Si3GeO8 (space group P1), neutral Ge-on-Si antisite (site 2 of 3), 24-atom cell, from the pure elements by r²SCAN (remark: doubtful) → defect formation energy 3.9 eV
C5 Ge1 (space group P3m1) by DFT-LDA → computed bandgap energy 1.1 eV
BaIn2SiGe (space group I4mm), (100) surface, 9.2 Å film by r²SCAN → vacuum work function 3.7 eV
Zr2S2SeTe (space group P3m1), neutral S-on-Te antisite, 24-atom cell by PBE+D3(BJ) → mean outward relaxation of the nearest neighbours around the defect -0.105 Å, maximum change in position of a host atom 0.255 Å